| Formula | Space group | Method | Magnetization M [μ_B/atom] |
|---|---|---|---|
| ScTlSe2 | R-3m | HSE06+D3 | 0.0 |